DFT results

| Formula | Symmetry | Method | Remark | Highest phonon wavenumber at q = 0 (without LO–TO splitting) [cm^-1] |
|---|---|---|---|---|
| ordered In0.75Al0.25As | I-42m | HSE06 | without LO-TO splitting | 343 |
| Ga6Se5S | P3m1 | rVV10 | without LO-TO splitting | 304 |